DFT results

TASK run on tetragonal perovskite TiPbO₃, +1.5% strain applied along the [110] axis finished: theoretical band gap = 2.55 eV